First-principles data

4H-SiC in P63mc, As on Si's site next to Mg on Si's site, 4H polytype, charge +1, spin 1, on the hexagonal site of Si and the quasi-cubic site of Si, about Cs symmetry, nucleus: C with 3 Si at 1.85 to 1.86 Å and 1 Mg at 2.13 Å, with the most spin / DFT-HSE06 / A(¹³C) principal value (smallest in magnitude): -2.57 MHz / intermediate-magnitude principal value of the ¹³C hyperfine tensor: -3.52 MHz / ¹³C hyperfine tensor eigenvalue with the largest absolute value: 68.9 MHz / core contribution to A_iso(¹³C): -28.0 MHz
alpha-Al2O3 in R-3c, C on O's site next to C on O's site, charge +1, spin 1/2, about C1 symmetry, nucleus: C with 1 C at 1.32 Å and 3 Al at 2.02 to 2.09 Å, part of the defect and with the most spin / DFT-HSE06 / A(¹³C) principal value (smallest in magnitude): -18.2 MHz / intermediate-magnitude principal value of the ¹³C hyperfine tensor: -22.2 MHz / ¹³C hyperfine tensor eigenvalue with the largest absolute value: 88.3 MHz / core contribution to A_iso(¹³C): -38.1 MHz